DFT results

| formula | symmetry | case | theory | V/N [Å³ per atom] |
|---|---|---|---|---|
| cubic CaRh2 | No. 227 | - | PET-OMat-S (machine-learned potential) | 18.0 |
| CaPbNb2O6 | Amm2 | -1.5% uniaxial strain along [100] | DFT-PBEsol | 12.6 |